Simulation summary

| compound | space group | case | theory | workfunction [eV] |
|---|---|---|---|---|
| hexagonal TaNb₂P₃ (tantalum niobium phosphide) | P-6m2, No. 187 | (11-20) surface, 6.7 Å thick film | DFT (PBE) | 4.1 |
| orthorhombic HZO | Cmmm, No. 65 | (1 0 0) surface, 3.5 Å thick film | rev-vdW-DF2 | 6.1 |